Computed values

Crystal  Space group  Case  Method  Remark  Result  expt.
chalcopyrite copper aluminum selenide  -  C<sub>Se</sub> center, C doping level: 12.5%  DFT-r2SCAN  -  c-axis length 10.70 Å; ⟨d⟩ from the doped site to its 4 NNs 1.932 Å; relative change in mean atomic volume -6.839 %  -
6R-tantalum disulphide  R3m  Mn<sub>Ta</sub> center (site 1 of 2), sublattice concentration 1/8  r2SCAN+rVV10  doubtful  c-axis length 35.86 Å; relative change in mean atomic volume 0.982 %  -
Nb5Te4  I4/m  As substituting for Nb (7-fold site), 1 in 15  DFT-r2SCAN  doubtful: the cells may differ in a second way, such as a distortion that only some of them made, so their differences needn't come from the stated change  c-axis length 4.241 Å; ⟨d⟩ from the doped site to its 7 NNs 2.806 Å; relative change in mean atomic volume 9.738 %  -
Cu<sub>4</sub>Pd<sub>3</sub>  R-3  Zn<sub>Pd</sub> center, Zn doping level: 16.7%  DFT-PBEsol  -  c-axis length 5.203 Å; ⟨d⟩ from the doped site to its 14 NNs 2.748 Å; relative change in mean atomic volume -0.602 %  -
CdSb2Se4  C2/m  -  r2SCAN+D3(BJ)  doubtful  c-axis length 7.457 Å  -
TiP<sub>2</sub>O<sub>6</sub>F<sub>2</sub>  P-3  -  r2SCAN+D3(BJ)  doubtful  c-axis length 6.339 Å  -
ReSTe  I-4m2  Ni<sub>Re</sub> center, sublattice concentration 1/8  DFT-r2SCAN  -  c-axis length 10.25 Å; ⟨d⟩ from the doped site to its 3 NNs 2.308 Å; relative change in mean atomic volume 1.655 %  -
InPd<sub>12</sub>Sc<sub>3</sub>  P4/mmm  Zn<sub>Pd</sub> center (site 4 of 5), Zn doping level: 8.33%  DFT-r2SCAN  -  c-axis length 16.15 Å; ⟨d⟩ from the doped site to its 12 NNs 2.832 Å; relative change in mean atomic volume -0.137 %  -
MoCa<sub>2</sub>O<sub>5</sub>  I4mm  -  r2SCAN+rVV10  doubtful: two programs disagree under rev-vdW-DF2  c-axis length 7.578 Å  -
SnTl<sub>2</sub>Te<sub>5</sub>  Fmmm  Bi<sub>Te</sub> center (site 2 of 4), sublattice concentration 1/20  DFT-PBEsol  -  c-axis length 15.06 Å; ⟨d⟩ from the doped site to its 4 NNs 3.059 Å; relative change in mean atomic volume 0.689 %  -
O1-nickel(IV) oxide  -  Pt<sub>Ni</sub> center, sublattice concentration 1/9  r2SCAN+D3(BJ)  doubtful  c-axis length 4.382 Å  -
Ca2RhNi3Sb4  C222  Fe substituting for Ni (4-fold site), 1 in 9  DFT-r2SCAN  -  c-axis length 10.21 Å; ⟨d⟩ from the doped site to its 4 NNs 2.650 Å; relative change in mean atomic volume 0.390 %  -
tetragonal barium tungsten oxide  -  Se<sub>O</sub> center, Se doping level: 6.25%  DFT-HSE06  -  c-axis length 13.19 Å; average nearest-neighbor distance at the doped site 2.312 Å; relative change in mean atomic volume 6.692 %  -
Zr<sub>6</sub>C<sub>2</sub>N  P-31m  -  DFT-r2SCAN  -  c-axis length 5.382 Å  -
VLi<sub>2</sub>KO<sub>4</sub>  I-42m  -  DFT-HSE06  doubtful: two programs disagree under PBEsol  c-axis length 7.160 Å  -
Cr4InGeC2  P-6m2  Al substituting for Ge, 1 in 4  DFT-r2SCAN  doubtful  c-axis length 12.58 Å; ⟨d⟩ from the doped site to its 6 NNs 2.634 Å; relative change in mean atomic volume 5.024 %  -
CaB<sub>2</sub>SiO<sub>6</sub>  R-3  S<sub>O</sub> center, S doping level: 16.7%  DFT-r2SCAN  -  c-axis length 16.63 Å; average nearest-neighbor distance at the doped site 1.806 Å; relative change in mean atomic volume 15.28 %  -
alpha-tungstia  P4/nmm  -  DFT-r2SCAN  doubtful  c-axis length 3.950 Å; nearest-neighbor distance averaged over all atoms 1.829 Å; mean nearest-neighbour distance of O 1.853 Å  a = 5.25, c = 3.915 Å (α (tetragonal), phase stable 720 to 900 C)
Sn<sub>4</sub>Au<sub>3</sub>Ag<sub>3</sub>Sb<sub>4</sub>  P-1  -  DFT-PBEsol  doubtful  c-axis length 8.311 Å  -
CuBS<sub>2</sub>  I-42d  As<sub>Cu</sub> center, As doping level: 25%  DFT-PBEsol  -  c-axis length 8.675 Å; ⟨d⟩ from the doped site to its 4 NNs 2.435 Å; relative change in mean atomic volume 4.761 %  -
MoBi<sub>6</sub>O<sub>12</sub>  R-3  S<sub>O</sub> center (next to 2 Bi), S doping level: 8.33%  DFT-HSE06  -  c-axis length 9.357 Å; ⟨d⟩ from the doped site to its 2 NNs 2.695 Å; relative change in mean atomic volume 10.29 %  -
C<sub>3</sub>N  Cmmm  -  rVV10  doubtful  c-axis length 6.316 Å  -
beta-cristobalite-type GeO2  I-42d  -  DFT-HSE06  -  c-axis length 7.579 Å; mass density 3.492 g/cm3  GeO2 (phase not stated): density = 4.25 g/cm³
VNi2Ga  I4/mmm  -  DFT-PBEsol  doubtful  c-axis length 6.090 Å  -
IrLi<sub>4</sub>O<sub>5</sub>  I4/m  F<sub>O</sub> center (next to 1 Ir and 5 Li), F doping level: 20%  DFT-r2SCAN  -  c-axis length 3.867 Å; ⟨d⟩ from the doped site to its 6 NNs 2.142 Å; relative change in mean atomic volume 3.616 %  -
GaIn<sub>3</sub>Te<sub>2</sub>Se<sub>2</sub>  Pm  -  HSE06+D3  doubtful: the cell may not be fully relaxed  c-axis length 9.176 Å; mass density 5.261 g/cm3; mean interlayer spacing ⟨d⟩ 8.913 Å  -
ZnTiZrSi  F222  -  DFT-PBEsol  -  c-axis length 7.736 Å; mass density 6.058 g/cm3; nearest-neighbor distance averaged over all atoms 2.804 Å; average distance between Si and its 12 nearest neighbours 2.826 Å  -
FeTlO3  R-3  -  DFT-r2SCAN  not the ground state; doubtful  c-axis length 20.88 Å  -
Sn<sub>4</sub>CoSc  Fmmm  Zn<sub>Co</sub> center, sublattice concentration 1/4  DFT-r2SCAN  -  c-axis length 12.86 Å; ⟨d⟩ from the doped site to its 8 NNs 2.892 Å; relative change in mean atomic volume 2.660 %  -
BaTeS  P2<sub>1</sub>/m  -  r2SCAN+D3(BJ)  doubtful: the cells may differ in a second way, such as a distortion that only some of them made, so their differences needn't come from the stated change  c-axis length 10.48 Å  -
Pd<sub>3</sub>RhTe<sub>6</sub>  R3  Cl<sub>Te</sub> center (site 2 of 2), sublattice concentration 1/18  DFT-PBEsol  -  c-axis length 16.16 Å; ⟨d⟩ from the doped site to its 4 NNs 2.787 Å; relative change in mean atomic volume -1.068 %  -
Ag<sub>2</sub>ZnSiS<sub>4</sub>  Fmm2  -  DFT-HSE06  -  c-axis length 12.02 Å; mass density 4.321 g/cm3; nearest-neighbor distance averaged over all atoms 2.273 Å; average distance between Zn and its 4 nearest neighbours 2.380 Å  Ag2ZnSiS4 (monoclinic, Pc): density = 4.366 g/cm³ (calculated from X-ray cell)